trigonal HgSe<sub>7</sub>TeZn<sub>7</sub> (No. 156), -1% uniaxial strain along [0001] by DFT (PBEsol) -> energy difference ΔE with respect to the unstrained lattice 0.783 meV per atom, axial stress under uniaxial loading (tensile positive) -0.965 GPa
tetragonal Ca<sub>2</sub>GeMgN (No. 123) by SOGGA -> mean density of states in a window of roughly ±0.2 eV centred on E<sub>F</sub> 0.481 states/eV per atom, Hill shear modulus 48.06 GPa, isotropic Young's modulus in the Voigt–Reuss–Hill (VRH) scheme 116.2 GPa, C11 123.2 GPa, C12 17.19 GPa, C13 46.91 GPa
tetragonal GeLi<sub>2</sub>RaSe<sub>4</sub> (No. 121) by HSE06 hybrid DFT -> computed lowest direct bandgap 2.454 eV, directionally averaged hole effective mass (harmonic mean) 0.798 m_e
monoclinic HfSe<sub>2</sub>SnTe<sub>2</sub> (No. 6), -3% biaxial strain in the (001) plane, other dimensions held by r2SCAN+D3(BJ) -> average distance from each atom to its closest neighbor 2.733 angstrom, minimum distance from Se to its nearest neighbors 2.574 angstrom, longest Se bond length in the first coordination shell 2.800 angstrom
rhombohedral MgMn<sub>2</sub>O<sub>6</sub>Pb (No. 146) by MACE-MPA-0 (machine-learned potential) (remark: doubtful: this method may have relaxed the cell to another structure than the given one; without LO-TO splitting) -> highest optical phonon frequency at Γ 465 cm-1
rhombohedral potassium hexafluorotantalate(V) (No. 166) by DFT (PBEsol) (remark: doubtful) -> directionally averaged hole effective mass (harmonic mean) 5.112 m_e
Rb2MgIBr3 (Immm) by HSE06 hybrid DFT -> formation energy from the elements -1.72 eV atom⁻¹
rhombohedral CSc<sub>3</sub> (No. 167) by r2SCAN meta-GGA -> computed band gap E<sub>g</sub> 0.00 eV